DFT results

## adsorbate-free W (110) facet, surface W atom (bonded to 10 W, and to O of the adsorbate; 0.1 Å above the adsorbate-free surface's top heavy atom; one of 3 alike) beside intact adsorbed EtCOOH, coverage 0.88 × 10¹⁴ cm⁻²
r2SCAN+rVV10 results
shortest W-W bond distance: 2.68 Å
maximum W–W bond length: 3.20 Å
W–O bond length to the adsorbate: 2.20 Å